Calculated properties

We ran r2SCAN+rVV10 on triclinic C$_8$H$_{18}$Br$_4$Si$_2$ (P-1) and found that its occupation n_3p per Si atom is 2.2, its occupation n_2p per C atom is 3.3, its occupation n_1s per H atom is 0.8, its H 1s-band center vs. VBM (occupied states) is -5.04 eV, its occupation n_4p per Br atom is 5.3 and its Br 4p-band center vs. VBM (occupied states) is -1.96 eV.
We ran DFT (r2SCAN) on Hf3Pt12Zn (P4/mmm) and found that its occupation n_5d per Hf atom is 2.9, its hafnium 5d band centre (filled states only, Fermi level at zero) is -3.92 eV, its occupation n_5d per Pt atom is 9.0, its platinum 5d band centre (filled states only, Fermi level at zero) is -3.60 eV, its occupation n_3d per Zn atom is 10 and its zinc 3d band centre (filled states only, Fermi level at zero) is -7.04 eV.
We ran DFT (r2SCAN) on monoclinic ZnSn$_2$F$_6$ (P2$_1$/c) and found that its occupation n_2p per F atom is 5.7 and its F 2p-band center vs. VBM (occupied states) is -3.77 eV.
When trigonal BiSnSbO$_6$ (P312) is calculated with DFT (r2SCAN), the occupation n_2p per O atom is 5.0 and the O 2p-band center vs. VBM (occupied states) is -2.96 eV.
We ran DFT (r2SCAN) on orthorhombic MgIrIn (Fddd) and found that its occupation n_5d per Ir atom is 8.4, its iridium 5d band centre (filled states only, Fermi level at zero) is -2.52 eV, its occupation n_5s per In atom is 1.2, its indium 5s band centre (filled states only, Fermi level at zero) is -6.13 eV, its occupation n_5p per In atom is 2.4 and its indium 5p band centre (filled states only, Fermi level at zero) is -3.55 eV.
When tetragonal Ti$_2$IrPdCu$_2$Ga$_2$ (P-4m2) is calculated with DFT (r2SCAN), the occupation n_3d per Cu atom is 9.7, the copper 3d band centre (filled states only, Fermi level at zero) is -3.42 eV, the occupation n_4s per Ga atom is 1.2, the gallium 4s band centre (filled states only, Fermi level at zero) is -7.52 eV, the occupation n_4p per Ga atom is 2.7 and the gallium 4p band centre (filled states only, Fermi level at zero) is -3.64 eV.
We ran r2SCAN+rVV10 on orthorhombic Sr$_5$Sn$_2$P$_6$ (Pbam) and found that its occupation n_5s per Sn atom is 1.3, its Sn 5s-band center vs. VBM (occupied states) is -8.28 eV, its occupation n_5p per Sn atom is 2.4, its occupation n_3p per P atom is 4.4 and its P 3p-band center vs. VBM (occupied states) is -1.86 eV.
We ran r2SCAN+rVV10 on cubic Cs$_2$LiCmAt$_6$ (Fm-3m) and found that its occupation n_6p per At atom is 5.4 and its At 6p-band center vs. VBM (occupied states) is -1.37 eV.